Computed values

| Formula | Space group | Case | Method | Result |
|---|---|---|---|---|
| Ir4BiSb3Se4 | R3 | - | hybrid DFT (HSE06) | optical transition energy (median) 4.391 eV; mixing energy relative to IrBiSe and IrSbSe in the P213 structure 4.601 meV atom⁻¹ |
| HP3-silicon disulfide | - | - | OFR2 | optical transition energy (median) 6.382 eV |
| triclinic GaInZn2Ag2S6 | P1, #1 | - | hybrid DFT (HSE06) | optical transition energy (median) 6.968 eV |
| CuAgZnZrSe4 | C2 | - | hybrid DFT (HSE06) | optical transition energy (median) 4.710 eV |
| tetragonal Al5GaAs6 | P-4m2, #115 | neutral gallium-on-aluminum antisite defect (GaAl) (site 2 of 3), 48-atom cell | mTASK | optical transition energy (median) 6.021 eV |
| monoclinic Cu2BeGeS4 | C2, #5 | - | SCAN0 | optical transition energy (median) 7.646 eV |
| tetragonal lead titanium oxide | - | - | QSGW | optical transition energy (median) 8.934 eV |
| orthorhombic strontium stannate (SrSnO3) | Imma, #74 | barium substituting for strontium (BaSr), 25% Ba | LAK | optical transition energy (median) 9.585 eV |